DFT results

Compound; Symmetry; Case; experimental value; Method; Remark; Result
H2InCl5; P1; -; -; r2SCAN+D3(BJ); -; direction-averaged hole mass m_h (harmonic mean) 1.911 m_0
NbPd2Al intermetallic; No. 123; -; -; DFT (PBEsol); -; V/N 14.8 Å^3/atom
Ta4N3 (tantalum nitride); No. 139; -; -; hybrid DFT (HSE06); -; DOS near E_F (about ±0.2 eV) 0.231 states/eV per atom
HgZn4Te5 (mercury zinc telluride); No. 44; -; -; GW (G0W0 from r2SCAN); -; calculated minimum direct band gap 1.752 eV
Al5GaN5P; No. 146; -; -; DFT-LDA; -; electron band mass 0.27 m_0
2H-SnS2; -; +0.8% [11-20] uniaxial strain; -; rev-vdW-DF2; -; V/N 23.1 Å^3/atom
Y2O2Te; No. 164; -; -; hybrid DFT (HSE06); -; "calculated minimum direct band gap 1.586 eV; direction-averaged hole mass m_h (harmonic mean) 0.367 m_0"
CsKIn2Cl6 (cesium potassium indium chloride); No. 146; -; -; DFT (r2SCAN); -; electron band mass 0.48 m_0
Zr2SnS3Se3; P3m1; -; -; DFT (r2SCAN); -; direction-averaged hole mass m_h (harmonic mean) 0.290 m_0
PtPd6Ag intermetallic; No. 225; -; -; SevenNet-l3i5 (machine-learned potential); -; E_form -0.03 eV/atom
LaNi4Al intermetallic; No. 65; -; -; HSE12s+SOC; -; DOS near E_F (about ±0.2 eV) 0.273 states/eV per atom
AuCuGa2O4 (gold copper gallium oxide); No. 187; -; -; DFT (PBEsol); -; "minimum optical phonon frequency ω_min at the Γ point (imaginary modes negative) 51.62 1/cm; average lattice thermal conductivity at 300 K 19.04 W/mK; κ_L perpendicular to c at 300 K 17.93 W/mK; c-axis lattice thermal conductivity at 300 K 21.25 W/mK; mean phonon thermal conductivity κ_ph at 300 K, excluding phonon-isotope scattering 19.27 W/mK"
In4C2SSe; No. 82; -; -; PBEsol+D3(BJ); -; calculated band gap E_g 0.43 eV
Bi2Se3 (bismuth selenide); No. 167; with the lattice vectors of Bi2S3; unstrained Bi2Se3 (R-3m): electronic permittivity 29 (in the basal plane); DFT (r2SCAN); doubtful; "average electronic part of the relative permittivity 15.94; zero-frequency electronic refractive index (directional average) 3.992"
Cs3Au2I (cesium gold iodide); No. 71; -; -; DFT (PBEsol); -; "minimum optical phonon frequency ω_min at the Γ point (imaginary modes negative) 25.10 1/cm; average electronic part of the relative permittivity 3.531; zero-frequency electronic refractive index (directional average) 1.879"
CsNdS2 (cesium neodymium sulfide); No. 194; under 2 GPa; -; Hartree-Fock; -; maximum local spin moment 3.010 μB